clean Pt(111) surface, reaction MoCl5 → MoCl4* + Cl*, cell footprint 1.07 nm² by RPBE//r²SCAN+rVV10 (remark: not checked against measurements; its electronic state is in doubt) → E(adsorbed products) − E(separated reactants) -0.41 eV
dissociation step *CHCC → *CH + *C2 on the (110) facet of CoAl terminated by both Al and Co by rev-vdW-DF2 (remark: not checked against measurements; the program warned about an electronic state) → ΔE_rxn (species adsorbed separately) -0.06 eV
non-crystalline SiOₓ of composition x = 1.75 (Si40O70 cell), reaction Si-Si + HF → Si-F + H-Si of one molecule with one Si-Si bond, one typical site, d(Si–Si) = 2.32 Å, attacked Si bound to 3 O + 1 Si, leaving Si to 2 O + 2 Si, ∠(attacked–leaving–neighbor) = 106°, 106°, 117° by r²SCAN on r²SCAN+rVV10 geometries (remark: the same calculation in r2SCAN+rVV10 missed its lab check on reaction energies; the glass is a bond-switching model) → reaction energy ΔE referenced to the isolated molecule and the bare glass, negative if favorable -0.59 eV
clean Ru(0001) surface, reaction Ru(C6H6)(chd) → C12H13Ru* + H* (by C-H scission; Ru(C6H6)(chd) = (benzene)(1,3-cyclohexadiene)ruthenium) at a full inhibitor layer of (dimethylamino)trimethylsilane (bound by SiMe3(NMe2) → SiC5H14N* + ½ H2; 1.9 per nm²), less one molecule per cell,, cell footprint 1.57 nm² by r²SCAN+rVV10 (remark: not checked against measurements) → E(adsorbed products) − E(separated reactants) -2.34 eV
amorphous Al2O3 with 7.2 OH per nm², reaction O-[C4H12NSi]* + MoCl5 → O-MoCl4* + [C4H12NSi]Cl at a full inhibitor layer of bis(dimethylamino)dimethylsilane (bound by SiMe2(NMe2)2 + H* → SiC4H12N* + C2H7N; 1.8 per nm²), less one molecule per cell,, 1.11 nm² cell by r²SCAN+rVV10 (remark: not checked against measurements; one patch of a glass that a learned potential made; other bonds change too; the slab has a lower form) → E(adsorbed products) − E(separated reactants) -1.14 eV, reaction energy between isolated reactants and isolated products -0.71 eV
reaction ScCpCl* → Sc(Cp)* + Cl* on Al/Sc-terminated Al3Sc(111) by RPBE//rev-vdW-DF2 (remark: this method puts whole depositions too far uphill) → ΔE_rxn (species adsorbed separately) 0.78 eV
β-Si3N4(0001) with 6.0 OH and 6.0 NH per nm², reaction O-H* + HfCp2Cl2 → O-Hf(C5H5)Cl2* + CpH (HfCp2Cl2 = dichlorobis(cyclopentadienyl)hafnium), 1.50 nm² cell by ωB97M-V//r²SCAN+rVV10 (remark: not checked against measurements; the slab has a lower form) → E(adsorbed products) − E(separated reactants) -0.72 eV, reaction energy between isolated reactants and isolated products -0.53 eV, ΔE_des (gaseous product) 0.19 eV
a-HfO2 (6.7 OH/nm²), reaction OH* + MeSH → SMe* + H2O (MeSH = methanethiol), cell footprint 1.19 nm² by ωB97M-V//r²SCAN+rVV10 (remark: not checked against measurements; one patch of a glass that a learned potential made; the product isn't quite the equation's) → E(adsorbed products) − E(separated reactants) -0.37 eV, reaction energy between isolated reactants and isolated products 0.12 eV
the reaction CH3C(CH2)O* → CH3CO* + CH2* on Cu(111) by RPBE//rev-vdW-DF2 (remark: not checked against measurements) → ΔE_rxn (species adsorbed separately) 1.40 eV
hydrogenated amorphous silicon carbide (SiC:H) with 42% H (modelled as Si40C44H60), reaction Si-CH3 + HCl → Si-Cl + CH4 of one molecule with one Si-CH3 bond, mean over 3 typical bonds by PBE0-D3(BJ) on r²SCAN+rVV10 geometries (remark: the same calculation in r2SCAN+rVV10 missed its lab check on reaction energies; the glass is a bond-switching model) → reaction energy (relative to the gas-phase molecule and pristine glass, by-product in the gas phase, negative if exothermic) -1.25 eV
a-TiO2 (4.1 OH/nm²), reaction [C2H5O]* + HfCl4 → Cl* + [C2H5O]HfCl3 at a full inhibitor layer of ethanol (bound by EtOH + OH* → C2H5O* + H2O; 4.1 per nm²), cell footprint 1.46 nm² by r²SCAN+rVV10 (remark: not checked against measurements; one patch of a glass that a learned potential made) → reaction energy between isolated reactants and isolated products -0.07 eV
H-transfer step from adsorbed SiHCl2 to the Mo(110) surface, SiHCl2* → SiCl2* + H* by optB88-vdW//rev-vdW-DF2 (remark: not checked against measurements) → ΔE_rxn (species adsorbed separately) -0.19 eV